## L12-ordered Fe₃Pt
r²SCAN results
net moment: 2.3 μB per atom
expt.: saturation moment per atom 2.24 μB (Cu3Au type, 0 K, ordered state)

## face-centered cubic Ni
WC results
net moment: 0.6 μB per atom
expt.: saturation moment per atom 0.62 μB (fcc)

## Co, (001) slab, about 12 Å thick, with Ni for the outermost Co
GGA-PBE results
net moment: 1.4 μB per atom

## RuRh₃Ni₂ [C2/m]
GGA-PBEsol results
net moment: 0.1 μB per atom

## NiAl, (110) slab, about 14 Å thick, with Fe for the outermost Al
GGA-PBEsol results
net moment: 0.5 μB per atom

## BaCo₂As₂ [I4/mmm]
WC results
net moment: 0.1 μB per atom

## Mn₂Co [Fmmm]
GGA-PBEsol results
net moment: 1.2 μB per atom

## Mn₂P₂As₃BrCl₂ [Cm]
rev-vdW-DF2 results
net moment: 0.9 μB per atom

## L11 NiCu [R-3m], (10-10) surface, 3.6 Å film
AM05 results
net moment: 0.3 μB per atom

## bcc Fe(110) surface [Im3̄m], 5.9 Å film
GGA-PBEsol results
net moment: 2.5 μB per atom

## TiVO4 [I-4m2]
DFT-LDA results
net moment: 0.2 μB per atom

## CoNiTi₂O₆ [R3]
r²SCAN results
net moment: 0.3 μB per atom

## CoNiSi(110) surface [F4̄3m], 7.6 Å film
GGA-PBEsol results
net moment: 0.3 μB per atom

## H4FeO2Cl2 [C2/m], (110) surface, 11.5 Å film
GGA-PBE results
net moment: 0.4 μB per atom

## half-Heusler MnPtSb(110) surface, 4.4 Å film
BLYP results
net moment: 1.4 μB per atom

## hexagonal Gd₂O₃(0001) surface [P3̄m1], 11.9 Å film
GGA-PBE results
net moment: 2.8 μB per atom